La2O2(CO3) (Ama2) by DFT-r2SCAN → bulk modulus K 115 GPa